Relaxed structures from a DFT study of atomic I adsorbed on Co/Si-terminated CoSi(100) precovered with 1.9 (EtCp) per nm²

They can include metastable forms and reference structures, such as a clean host or a free molecule. Learned potentials proposed many of the starting structures, and made any amorphous part.

A slab (C21Co64H27ISi64), relaxed in rev-vdW-DF2 with the first 64 atoms held:
177
Lattice="12.4992 0 0 0 12.4992 0 0 0 25" pbc="T T F"
Co 0 2.219 6
Co 6.25 2.219 6
Co 3.125 5.344 6
Co 9.374 5.344 6
Co 0 8.469 6
Co 6.25 8.469 6
Co 3.125 11.594 6
Co 9.374 11.594 6
Si 0.983 0 6.055
Si 7.232 0 6.055
Si 4.107 3.125 6.055
Si 10.357 3.125 6.055
Si 0.983 6.25 6.055
Si 7.232 6.25 6.055
Si 4.107 9.374 6.055
Si 10.357 9.374 6.055
Si 4.687 0.58 6.874
Si 10.937 0.58 6.874
Co 2.468 1.562 6.929
Co 8.718 1.562 6.929
Si 1.562 3.704 6.874
Si 7.812 3.704 6.874
Co 5.593 4.687 6.929
Co 11.842 4.687 6.929
Si 4.687 6.829 6.874
Si 10.937 6.829 6.874
Co 2.468 7.812 6.929
Co 8.718 7.812 6.929
Si 1.562 9.954 6.874
Si 7.812 9.954 6.874
Co 5.593 10.937 6.929
Co 11.842 10.937 6.929
Co 4.687 2.468 8.21
Co 10.937 2.468 8.21
Co 1.562 5.593 8.21
Co 7.812 5.593 8.21
Co 4.687 8.718 8.21
Co 10.937 8.718 8.21
Co 1.562 11.842 8.21
Co 7.812 11.842 8.21
Si 0.58 1.562 8.264
Si 6.829 1.562 8.264
Si 3.704 4.687 8.264
Si 9.954 4.687 8.264
Si 0.58 7.812 8.264
Si 6.829 7.812 8.264
Si 3.704 10.937 8.264
Si 9.954 10.937 8.264
Co 5.344 0 9.139
Co 11.594 0 9.139
Si 3.125 0.983 9.084
Si 9.374 0.983 9.084
Co 2.219 3.125 9.139
Co 8.469 3.125 9.139
Si 0 4.107 9.084
Si 6.25 4.107 9.084
Co 5.344 6.25 9.139
Co 11.594 6.25 9.139
Si 3.125 7.232 9.084
Si 9.374 7.232 9.084
Co 2.219 9.374 9.139
Co 8.469 9.374 9.139
Si 0 10.357 9.084
Si 6.25 10.357 9.084
Co 0.013 2.228 10.423
Co 6.262 2.226 10.423
Co 3.143 5.353 10.417
Co 9.402 5.357 10.427
Co 0.024 8.473 10.419
Co 6.27 8.472 10.42
Co 3.137 11.585 10.419
Co 9.384 11.585 10.418
Si 4.11 3.13 10.489
Si 10.364 3.138 10.49
Si 0.988 6.245 10.504
Si 7.243 6.252 10.485
Si 4.108 9.377 10.482
Si 10.361 9.381 10.479
Si 0.978 12.479 10.489
Si 7.228 12.483 10.49
Si 4.691 0.571 11.292
Si 10.934 0.569 11.291
Co 2.478 1.52 11.291
Co 8.721 1.532 11.295
Si 1.572 3.688 11.3
Si 7.832 3.693 11.3
Co 5.617 4.677 11.328
Si 4.711 6.805 11.318
Si 10.977 6.814 11.316
Co 2.474 7.801 11.342
Co 8.726 7.809 11.332
Si 1.577 9.921 11.348
Si 7.823 9.923 11.345
Co 5.589 10.908 11.327
Co 11.841 10.91 11.327
Co 11.868 4.674 11.373
Co 4.732 2.499 12.599
Co 10.966 2.484 12.579
Co 1.608 5.577 12.62
Co 7.884 5.606 12.6
Co 4.73 8.714 12.57
Co 10.989 8.736 12.573
Co 1.57 11.81 12.587
Co 7.817 11.812 12.588
Si 0.597 1.545 12.818
Si 6.861 1.534 12.833
Si 3.73 4.654 12.825
Si 10.004 4.661 12.847
Si 0.59 7.803 12.831
Si 6.835 7.784 12.826
Si 3.709 10.886 12.868
Si 9.953 10.895 12.867
Si 3.201 0.908 13.423
Si 9.442 0.92 13.435
Co 2.248 3.036 13.368
Co 8.473 3.059 13.405
Si 9.501 7.165 13.424
Co 5.31 12.48 13.382
Co 11.555 12.484 13.382
Si 6.375 4.039 13.471
Co 5.367 6.121 13.502
Si 3.242 7.139 13.469
Si 0.103 3.976 13.617
Co 11.607 6.197 13.551
Co 2.284 9.208 13.566
Co 8.523 9.21 13.559
Si 0.014 10.328 13.583
Si 6.261 10.313 13.58
H 5.595 0.2 15.372
H 11.869 0.238 15.393
C 7.577 9.058 15.445
C 12.402 5.586 15.452
C 1.345 9.079 15.45
C 6.456 10.051 15.549
C 12.258 4.095 15.568
H 8.255 5.819 15.646
H 0.873 6.068 15.555
C 0.221 10.07 15.555
C 11.144 6.174 15.717
H 1.207 8.028 15.697
H 7.411 8.002 15.66
C 2.556 9.789 15.652
C 8.786 9.767 15.66
H 3.504 9.305 15.89
H 9.742 9.299 15.892
C 10.867 3.905 16.011
I 4.71 6.302 16
H 11.009 7.221 15.996
H 5.516 9.718 16.003
H 11.777 9.752 16.017
C 8.448 11.137 16.013
C 2.216 11.158 16.002
C 0.856 11.322 16.009
C 7.088 11.302 16.006
H 0.549 3.549 16.103
C 10.213 5.104 16.098
C 0.093 0.08 16.249
C 6.322 0.062 16.229
H 6.989 0.938 16.187
H 0.768 0.951 16.222
H 10.409 2.929 16.18
H 2.941 11.949 16.199
H 9.174 11.926 16.213
C 8.794 5.348 16.494
H 8.285 4.384 16.663
C 5.504 0.068 17.525
C 11.778 0.068 17.548
H 4.885 0.974 17.594
H 11.174 0.983 17.645
H 9.122 7.227 17.576
H 4.844 11.69 17.586
H 11.1 11.703 17.588
C 8.658 6.242 17.735
H 7.597 6.41 17.972
H 6.175 0.042 18.397
H 12.449 0.008 18.417
H 9.143 5.779 18.607

A slab (C21Co64H27ISi64), relaxed in rev-vdW-DF2 with the first 64 atoms held:
177
Lattice="12.4992 0 0 0 12.4992 0 0 0 25" pbc="T T F"
Co 0 2.219 6
Co 6.25 2.219 6
Co 3.125 5.344 6
Co 9.374 5.344 6
Co 0 8.469 6
Co 6.25 8.469 6
Co 3.125 11.594 6
Co 9.374 11.594 6
Si 0.983 0 6.055
Si 7.232 0 6.055
Si 4.107 3.125 6.055
Si 10.357 3.125 6.055
Si 0.983 6.25 6.055
Si 7.232 6.25 6.055
Si 4.107 9.374 6.055
Si 10.357 9.374 6.055
Si 4.687 0.58 6.874
Si 10.937 0.58 6.874
Co 2.468 1.562 6.929
Co 8.718 1.562 6.929
Si 1.562 3.704 6.874
Si 7.812 3.704 6.874
Co 5.593 4.687 6.929
Co 11.842 4.687 6.929
Si 4.687 6.829 6.874
Si 10.937 6.829 6.874
Co 2.468 7.812 6.929
Co 8.718 7.812 6.929
Si 1.562 9.954 6.874
Si 7.812 9.954 6.874
Co 5.593 10.937 6.929
Co 11.842 10.937 6.929
Co 4.687 2.468 8.21
Co 10.937 2.468 8.21
Co 1.562 5.593 8.21
Co 7.812 5.593 8.21
Co 4.687 8.718 8.21
Co 10.937 8.718 8.21
Co 1.562 11.842 8.21
Co 7.812 11.842 8.21
Si 0.58 1.562 8.264
Si 6.829 1.562 8.264
Si 3.704 4.687 8.264
Si 9.954 4.687 8.264
Si 0.58 7.812 8.264
Si 6.829 7.812 8.264
Si 3.704 10.937 8.264
Si 9.954 10.937 8.264
Co 5.344 0 9.139
Co 11.594 0 9.139
Si 3.125 0.983 9.084
Si 9.374 0.983 9.084
Co 2.219 3.125 9.139
Co 8.469 3.125 9.139
Si 0 4.107 9.084
Si 6.25 4.107 9.084
Co 5.344 6.25 9.139
Co 11.594 6.25 9.139
Si 3.125 7.232 9.084
Si 9.374 7.232 9.084
Co 2.219 9.374 9.139
Co 8.469 9.374 9.139
Si 0 10.357 9.084
Si 6.25 10.357 9.084
Co 0.025 2.233 10.424
Co 6.263 2.227 10.423
Co 3.148 5.346 10.42
Co 9.396 5.346 10.42
Co 0.01 8.457 10.418
Co 6.262 8.467 10.421
Co 3.144 11.604 10.425
Co 9.39 11.601 10.418
Si 0.987 0.006 10.482
Si 7.239 0.005 10.483
Si 4.11 3.121 10.502
Si 10.368 3.13 10.485
Si 0.989 6.251 10.485
Si 7.233 6.254 10.479
Si 4.105 9.358 10.492
Si 10.354 9.355 10.487
Si 4.71 0.559 11.312
Si 10.954 0.569 11.293
Co 8.739 1.556 11.326
Si 1.603 3.687 11.33
Si 7.835 3.683 11.315
Co 5.595 4.678 11.34
Co 11.857 4.683 11.338
Si 4.699 6.796 11.348
Si 10.948 6.798 11.343
Co 2.47 7.78 11.329
Co 8.716 7.781 11.324
Si 1.562 9.936 11.289
Si 7.822 9.946 11.29
Co 5.602 10.908 11.313
Co 11.846 10.902 11.287
Co 2.483 1.546 11.368
Co 4.717 2.444 12.62
Co 11 2.485 12.6
Co 1.623 5.609 12.584
Co 7.857 5.593 12.566
Co 4.697 8.687 12.591
Co 10.941 8.687 12.584
Co 1.588 11.848 12.568
Co 7.868 11.873 12.59
Si 0.612 1.539 12.814
Si 6.85 1.524 12.811
Si 9.958 4.66 12.819
Si 3.722 10.913 12.829
Si 9.989 10.909 12.823
Si 3.723 4.655 12.862
Si 0.579 7.771 12.865
Si 6.84 7.767 12.867
Si 0.123 4.045 13.438
Si 6.358 4.015 13.447
Co 2.181 9.349 13.383
Co 8.447 9.353 13.379
Si 0.066 10.289 13.428
Si 6.343 10.27 13.426
Co 5.399 12.389 13.427
Co 11.595 12.434 13.387
Si 9.496 0.915 13.463
Co 8.478 2.999 13.507
Si 3.214 0.84 13.551
Co 2.215 3.052 13.564
Co 5.418 6.097 13.552
Co 11.643 6.099 13.553
Si 3.154 7.197 13.587
Si 9.391 7.183 13.584
H 5.8 0.487 15.253
H 8.759 9.624 15.305
C 4.526 5.962 15.435
C 10.742 5.962 15.449
C 2.693 0.822 15.495
C 1.855 2.055 15.451
H 2.402 9.53 15.469
H 0.775 2.026 15.592
H 4.436 4.903 15.649
C 3.36 6.897 15.559
C 9.583 6.911 15.552
H 10.618 4.903 15.678
C 5.702 6.722 15.652
C 11.917 6.721 15.663
H 2.239 12.348 15.716
C 2.691 3.126 15.85
H 0.395 6.291 15.878
H 6.674 6.28 15.868
H 2.427 6.525 15.998
H 8.656 6.537 16.003
C 5.301 8.064 16.041
C 11.527 8.073 16.029
C 10.16 8.179 16.032
H 10.814 10.946 15.961
H 4.746 11.741 16.009
C 5.116 0.267 16.147
C 3.966 1.215 16.094
I 8.261 3.161 16.052
H 2.333 4.125 16.093
C 3.933 8.158 16.056
C 3.975 2.586 16.241
H 5.99 8.879 16.271
H 12.224 8.88 16.252
C 3.088 9.348 16.349
C 9.323 9.388 16.266
H 3.713 10.248 16.431
H 4.843 3.167 16.558
C 10.061 10.643 16.709
H 9.367 11.486 16.837
H 8.507 9.144 16.971
H 6.849 12.145 17.305
C 5.987 0.323 17.402
H 6.374 1.333 17.58
H 1.596 8.298 17.562
C 2.223 9.2 17.606
H 1.561 10.07 17.734
H 10.579 10.476 17.666
H 5.396 0.012 18.277
H 2.862 9.121 18.499

A slab (C21Co64H27ISi64), relaxed in rev-vdW-DF2 with the first 64 atoms held:
177
Lattice="12.4992 0 0 0 12.4992 0 0 0 25" pbc="T T F"
Co 0 2.219 6
Co 6.25 2.219 6
Co 3.125 5.344 6
Co 9.374 5.344 6
Co 0 8.469 6
Co 6.25 8.469 6
Co 3.125 11.594 6
Co 9.374 11.594 6
Si 0.983 0 6.055
Si 7.232 0 6.055
Si 4.107 3.125 6.055
Si 10.357 3.125 6.055
Si 0.983 6.25 6.055
Si 7.232 6.25 6.055
Si 4.107 9.374 6.055
Si 10.357 9.374 6.055
Si 4.687 0.58 6.874
Si 10.937 0.58 6.874
Co 2.468 1.562 6.929
Co 8.718 1.562 6.929
Si 1.562 3.704 6.874
Si 7.812 3.704 6.874
Co 5.593 4.687 6.929
Co 11.842 4.687 6.929
Si 4.687 6.829 6.874
Si 10.937 6.829 6.874
Co 2.468 7.812 6.929
Co 8.718 7.812 6.929
Si 1.562 9.954 6.874
Si 7.812 9.954 6.874
Co 5.593 10.937 6.929
Co 11.842 10.937 6.929
Co 4.687 2.468 8.21
Co 10.937 2.468 8.21
Co 1.562 5.593 8.21
Co 7.812 5.593 8.21
Co 4.687 8.718 8.21
Co 10.937 8.718 8.21
Co 1.562 11.842 8.21
Co 7.812 11.842 8.21
Si 0.58 1.562 8.264
Si 6.829 1.562 8.264
Si 3.704 4.687 8.264
Si 9.954 4.687 8.264
Si 0.58 7.812 8.264
Si 6.829 7.812 8.264
Si 3.704 10.937 8.264
Si 9.954 10.937 8.264
Co 5.344 0 9.139
Co 11.594 0 9.139
Si 3.125 0.983 9.084
Si 9.374 0.983 9.084
Co 2.219 3.125 9.139
Co 8.469 3.125 9.139
Si 0 4.107 9.084
Si 6.25 4.107 9.084
Co 5.344 6.25 9.139
Co 11.594 6.25 9.139
Si 3.125 7.232 9.084
Si 9.374 7.232 9.084
Co 2.219 9.374 9.139
Co 8.469 9.374 9.139
Si 0 10.357 9.084
Si 6.25 10.357 9.084
Co 0.025 2.234 10.424
Co 6.264 2.228 10.423
Co 3.149 5.346 10.421
Co 9.395 5.345 10.422
Co 0.01 8.456 10.417
Co 6.265 8.466 10.419
Co 3.141 11.605 10.424
Co 9.39 11.601 10.419
Si 0.986 0.009 10.483
Si 7.24 0.006 10.483
Si 4.11 3.122 10.503
Si 10.367 3.129 10.487
Si 0.988 6.251 10.485
Si 7.234 6.252 10.481
Si 4.106 9.359 10.485
Si 10.354 9.355 10.486
Si 4.709 0.558 11.309
Si 10.954 0.57 11.294
Co 8.737 1.557 11.329
Si 1.604 3.687 11.331
Si 7.835 3.682 11.321
Co 5.595 4.679 11.345
Co 11.857 4.682 11.339
Si 4.7 6.797 11.346
Si 10.948 6.796 11.344
Co 2.468 7.782 11.326
Co 8.718 7.779 11.324
Si 1.559 9.94 11.287
Si 7.825 9.946 11.288
Co 5.604 10.907 11.307
Co 11.846 10.903 11.286
Co 2.482 1.548 11.37
Co 4.717 2.437 12.617
Co 11 2.484 12.602
Co 1.624 5.609 12.584
Co 7.857 5.591 12.571
Co 4.699 8.691 12.578
Co 10.942 8.687 12.584
Co 1.587 11.856 12.572
Co 7.867 11.873 12.59
Si 0.614 1.538 12.826
Si 6.846 1.519 12.818
Si 9.957 4.657 12.823
Si 3.716 10.916 12.807
Si 9.989 10.909 12.823
Si 3.725 4.655 12.867
Si 0.579 7.771 12.864
Si 6.841 7.767 12.862
Si 0.124 4.043 13.44
Co 2.181 9.354 13.376
Co 8.449 9.351 13.377
Si 0.065 10.291 13.425
Si 6.346 10.264 13.418
Co 5.391 12.372 13.427
Co 11.593 12.434 13.39
Si 9.496 0.914 13.463
Co 8.473 2.995 13.523
Si 6.353 4.019 13.452
Si 3.219 0.84 13.561
Co 2.218 3.053 13.564
Co 5.414 6.105 13.556
Co 11.645 6.097 13.554
Si 3.153 7.202 13.571
Si 9.395 7.183 13.588
H 8.769 9.619 15.309
H 5.288 12.223 15.286
C 4.517 6.034 15.45
H 2.36 9.544 15.354
C 2.81 0.852 15.52
C 1.916 2.048 15.47
C 10.749 5.96 15.451
C 3.364 6.984 15.546
H 0.838 1.976 15.62
C 5.703 6.78 15.648
C 9.591 6.911 15.556
H 10.623 4.901 15.679
H 4.41 4.982 15.679
C 11.925 6.716 15.667
C 2.705 3.174 15.801
H 2.401 12.376 15.806
H 0.403 6.284 15.881
H 6.67 6.332 15.874
H 6.221 1.119 15.977
C 4.092 1.337 16.047
H 2.303 4.156 16.049
H 8.665 6.539 16.009
H 2.43 6.643 16.009
C 5.322 8.142 15.983
C 11.539 8.068 16.037
C 10.171 8.178 16.038
C 3.955 8.26 15.98
H 10.815 10.951 15.967
C 5.324 0.5 16.129
I 8.362 3.082 16.087
H 3.758 10.387 16.063
C 4.03 2.704 16.155
H 6.022 8.955 16.181
C 3.135 9.488 16.178
H 12.239 8.872 16.265
C 9.332 9.386 16.271
H 4.888 3.322 16.426
C 10.064 10.644 16.715
H 9.365 11.483 16.844
H 8.515 9.138 16.974
H 6.347 11.505 17.347
C 5.488 12.19 17.422
C 2.372 9.522 17.507
H 1.742 8.629 17.629
H 1.723 10.41 17.568
H 10.582 10.478 17.672
H 4.59 11.602 17.659
H 5.672 0.378 18.261
H 3.076 9.553 18.352
